Simulation summary

r²SCAN+rVV10 predicts that a lone W adatom on the In-alloyed Al(111) surface, with In in 25% of top-layer sites (remark: the adatom is metastable, as it's lower once it enters or rearranges the surface; functionals disagree on its spin; the added element's arrangement is assumed) has a closest Al separation at the energetically most favourable adsorption site of 2.51 Å, a height above the topmost atom of the clean surface at the most stable adsorption site of 0.55 Å and an adatom local spin magnetic moment, magnitude, by Hirshfeld analysis at the energetically most favourable site of 1.13 μ_B.